Simulation summary

Compound	System	Method	Remark	Result
surface-hydroxylated m-HfO$_{2}$(-111) (2.3 OH_t and 2.3 OH_br per nm²)	C atom (bonded to 3 H and C; 1.6 Å above the adsorbate-free surface's top heavy atom) of intact adsorbed ZnEt2, coverage 0.76 per nm²	HSE06 ΔSCF on r2SCAN+rVV10 geometries	not checked against measurements	core-level C 1s binding-energy shift (relative to C bonded to 3 H and C in gaseous ZnEt2) -0.86 eV
(2×1)-reconstructed Si(100) surface with one Si–OH and one Si–H per dimer, all Si–OH on the same side of the row	C atom (in C9H24HfN3; bonded to 3 H and N; one of 3 alike) of the adsorbed product of the step O-H* + Hf(NEtMe)4 → O-Hf(NEtMe)3* + HNEtMe, coverage 0.85 per nm²	HSE06 ΔSCF on r2SCAN+rVV10 geometries	not checked against measurements; the product may have lower forms	C 1s binding energy shift vs. C bound to 3 H and N in gaseous TEMAH -0.23 eV
Ru(0001), with a full layer of H in fcc hollows	C atom (in C2H3; bonded to 2 H and C, and to Ru of the surface) of reacted C2H2 (turned into C2H3 (with H from the slab, on Ru)), coverage 0.99 per nm²	RPBE ΔSCF on r2SCAN+rVV10 geometries	not checked against measurements; other products may be lower	C 1s core-level shift (CLS) referenced to gas-phase C$_{2}$H$_{2}$ (C bonded to H and C) after addition of the adsorbate-free substrate's work function -2.79 eV
(101)-oriented α-cristobalite SiO$_{2}$ with a single-silanol surface concentration of 4.9 × 10¹⁴ cm⁻²	C atom (in C7H12HfN; bonded to 3 H and N; C-N 1.45 Å) of the adsorbed product of the step O-Hf(C5H5)(NMe2)2* + H2 → O-HfH(C5H5)(NMe2)* + HNMe2 (earlier: HfCp(NMe2)3 binds at O-H and loses NMe2 as HNMe2), coverage 0.61 per nm²	PBEsol ΔSCF on r2SCAN+rVV10 geometries	not checked against measurements; the product may have lower forms	binding-energy shift of the C 1s photoelectron line from that of C with 3 H and one N as bonded neighbours in the gaseous HfCp(NMe2)3 precursor 0.22 eV
bare Cu(111)	C atom (bonded to F and 2 C, and to Cu of the surface; one of 2 alike) of intact adsorbed hexafluorobutadiene, coverage 1.14 per nm²	r2SCAN ΔSCF on r2SCAN+rVV10 geometries	not checked against measurements	core-level C 1s binding-energy shift (relative to C bonded to 2 C and F in gaseous C4F6, after adding the adsorbate-free surface's work function) -3.07 eV; initial-state part of the C 1s shift (relative to C bonded to 2 C and F in gaseous C4F6, after adding the adsorbate-free surface's work function) 0.30 eV; final-state (screening) part of the C 1s shift (relative to C bonded to 2 C and F in gaseous C4F6, after adding the adsorbate-free surface's work function) -3.37 eV
clean (0001) face of Al$_{2}$O$_{3}$ in the alpha phase	C atom (bonded to 2 H, N and C; one of 4 alike) of intact adsorbed SiH2(NEt2)2, coverage 0.73 per nm²	PBEsol ΔSCF on r2SCAN+rVV10 geometries	not checked against measurements; partly dissociated, with a bond stretched by over 18%	core-level C 1s binding-energy shift (relative to C bonded to 2 H, N and C in gaseous SiH2(NEt2)2) -0.59 eV
pristine am-InGaZnO$_{4}$ surface	C atom (bonded to 4 C) of intact adsorbed dicobalt hexacarbonyl tert-butylacetylene, coverage 0.86 per nm²	r2SCAN ΔSCF on r2SCAN+rVV10 geometries	not checked against measurements; one small patch, and a learned potential made the glass	core-level C 1s binding-energy shift (relative to C bonded to 4 C in gaseous CCTBA) -0.23 eV; initial-state part of the C 1s shift (relative to C bonded to 4 C in gaseous CCTBA) 0.55 eV; final-state (screening) part of the C 1s shift (relative to C bonded to 4 C in gaseous CCTBA) -0.78 eV
p(2×2)-O/Ir(111) (0.25 ML, fcc hollow)	C atom (bonded to 3 H and N; one of 3 alike) of intact adsorbed NMe3, coverage 0.98 per nm²	PBEsol ΔSCF on r2SCAN+rVV10 geometries	not checked against measurements	core-level C 1s binding-energy shift (relative to C bonded to 3 H and N in gaseous NMe3, after adding the adsorbate-free surface's work function) -0.50 eV
clean (100) surface of TiN	C atom (in C4F5; bonded to 2 C and F) of reacted hexafluorobutadiene (split into C4F5 (on Ti) and F (on Ti)), coverage 0.86 per nm²	RPBE ΔSCF on r2SCAN+rVV10 geometries	not checked against measurements; other products may be lower	core-level C 1s binding-energy shift (relative to C bonded to 2 C and F in gaseous C4F6, after adding the adsorbate-free surface's work function) -4.07 eV
SiO$_{2}$ layer on the 4H-SiC(11-20) surface	C atom (bonded to 4 Si at 1.82 to 1.88 Å; 1.8 Å from the defect's centre; 2.3 Å into the 4H-SiC from the interface) at a Si dangling bond (backed by three C) (charge 0; spin moment 1 μB; 0.8 Å into the 4H-SiC from the interface) in a stack	r2SCAN ΔSCF on HSE06 geometries	atoms' shifts narrowly missed their lab check; one small model of the interface; the mean of any spin-split line	C 1s XPS peak shift toward higher binding energy relative to the mean line inside defect-free 4H-SiC -0.15 eV
Mo(110), with half a layer of O in threefold hollows (2×1)	C atom (in C9H17HfN2; bonded to H, 2 C and Hf; one of 5 alike) of reacted HfCp(NMe2)3 (split into C9H17HfN2 (on Mo and O) and C2H6N (on Mo)), coverage 0.89 per nm²	r2SCAN ΔSCF on r2SCAN+rVV10 geometries	not checked against measurements; other products may be lower	core-level C 1s binding-energy shift (relative to C bonded to H, 2 C and Hf in gaseous HfCp(NMe2)3, after adding the adsorbate-free surface's work function) -0.05 eV; initial-state part of the C 1s shift (relative to C bonded to H, 2 C and Hf in gaseous HfCp(NMe2)3, after adding the adsorbate-free surface's work function) 1.51 eV; final-state (screening) part of the C 1s shift (relative to C bonded to H, 2 C and Hf in gaseous HfCp(NMe2)3, after adding the adsorbate-free surface's work function) -1.56 eV
clean Si-Co-Si trilayer-terminated CoSi$_{2}$(111)	C atom (bonded to 3 H and C; C-C 1.52 Å) of intact adsorbed acetylacetone (enol), coverage 0.91 per nm²	PBEsol ΔSCF on r2SCAN+rVV10 geometries	not checked against measurements	core-level C 1s binding-energy shift (relative to C bonded to 3 H and C in gaseous Hacac, 1.50 Å from its heavy neighbour, after adding the adsorbate-free surface's work function) -1.37 eV